According to PBEsol on HSE06 geometries, tungsten replacing hafnium adjacent to yttrium replacing hafnium (WHf–YHf) in Hf1 O4 Zr1 in Pc, No. 7 (polar orthorhombic phase, Hf and Zr in alternate (001) planes, charge 0, spin 1/2, about C1 symmetry, nucleus: Zr with 7 O at 2.02 to 2.27 Å, 3.41 Å from the atom with the most spin) (remark: hardly checked against measurements for such a metal; the isotropic part is numerically unsure by about 3 MHz; the isotropic part lacks core polarization) has an isotropic component of the ⁹¹Zr hyperfine tensor of -6.15 MHz. According to PBEsol on HSE06 geometries, magnesium replacing zirconium adjacent to nitrogen replacing oxygen (MgZr–NO) in monoclinic ZrO2 (charge 0, spin 1/2, on the O site with 3 Zr at a mean 2.09 Å, about C1 symmetry, nucleus: Zr with 6 O at 2.11 to 2.22 Å and 1 N at 2.24 Å, 2.24 Å from the atom with the most spin) (remark: the isotropic part is numerically unsure by about 3 MHz; the isotropic part lacks core polarization) has an isotropic component of the ⁹¹Zr hyperfine tensor of 12.6 MHz.